Simulation summary

cubic Fr$_{2}$NaFeCl$_{6}$ (space group Fm-3m), substitutional Mg on the Fe site (Mg$_{\mathrm{Fe}}$), 1 of 4 replaced | DFT (r2SCAN) | substitution energy -1.25 eV
TeO2 (space group Ima2), S substituting for O (site 2 of 3), 1 in 32 | DFT (PBEsol) | substitution energy 2.56 eV
tetragonal Hf$_{5}$MoFe$_{4}$ (space group P4/mmm), (110) facet, 8.8 Å thin film | DFT (r2SCAN) | mean nearest-neighbour distance 2.697 Å | extent of the slab's atomic coordinates along the surface normal 6.875 Å | min. internuclear distance 2.673 Å
tetragonal ZrTiO$_{4}$ (space group P-42$_{1}$m), (100) facet, 4.7 Å thin film | DFT (PBEsol) | CBM depth below vacuum 4.07 eV
HfNbN2 (space group Pbcm), neutral Hf-on-Nb antisite, 32-atom cell | hybrid DFT (HSE06) | electronic DOS in a window of about ±0.4 eV centered on the Fermi energy 0.232 states/eV per atom
tetragonal Li$_{2}$O (space group P4$_{2}$/mnm), (001) facet, 13.8 Å thin film | hybrid DFT (HSE06) | calculated band gap 4.48 eV [experiment: bulk Li2O (Fm-3m): band gap 8.0 eV (single crystal)]
D022 NbPd$_{3}$, substitutional Cd on the Nb site (Cd$_{\mathrm{Nb}}$), dopant: Cd, 20% | DFT (PBEsol) | electronic DOS in a window of about ±0.4 eV centered on the Fermi energy 0.547 states/eV per atom
tetragonal Sc$_{2}$ZrAl$_{5}$ (space group I4/mmm), (100) facet, 10.2 Å thin film | optB88-vdW | electronic DOS in a window of about ±0.2 eV centered on the Fermi energy 0.598 states/eV per atom
hexagonal V$_{3}$Se$_{4}$ (space group P6$_{3}$/m), (0001) facet, 5.0 Å thin film | DFT (PBEsol) | electronic DOS in a window of about ±0.2 eV centered on the Fermi energy 0.942 states/eV per atom
monoclinic Ti$_{2}$GaSi$_{2}$ (space group C2/m) | DFT (r2SCAN) | V/N 15.0 Å^3/atom
hexagonal Sc$_{2}$Mn$_{3}$Fe (space group P6$_{3}$/mmc), substitutional Lu on the Sc site (Lu$_{\mathrm{Sc}}$), 1 of 12 replaced | DFT (PBEsol) | electronic DOS in a window of about ±0.4 eV centered on the Fermi energy 1.128 states/eV per atom | spin polarization near the Fermi level 3.36 % | total spin moment m$_{s}$ of the cell 8.538 μ_B | highest spin magnetic moment among all atomic sites 0.988 μ_B
Cr12Ir3Rh (space group Fm-3) | vdW-DF3-opt2 | electronic DOS in a window of about ±0.4 eV centered on the Fermi energy 1.390 states/eV per atom
Ag5Sn (space group Cmmm) | WC | calculated band gap 0.00 eV
orthorhombic NbW$_{3}$Mo$_{2}$ (space group Imma) | MS0 | electronic DOS in a window of about ±0.4 eV centered on the Fermi energy 0.450 states/eV per atom
tetragonal Rh$_{2}$Zn (space group I4/mmm), substitutional In on the Zn site (In$_{\mathrm{Zn}}$), 1 of 9 replaced | DFT-LDA | electronic DOS in a window of about ±0.4 eV centered on the Fermi energy 1.146 states/eV per atom
Pd13B2 (space group P-1), Li substituting for Pd (site 6 of 7), 1 in 26 | DFT (r2SCAN) | unit-cell parameter a 4.892 Å | b lattice parameter 6.275 Å | c lattice constant 7.604 Å | avg. dopant–NN distance 2.324 Å | volume change per atom -0.331 %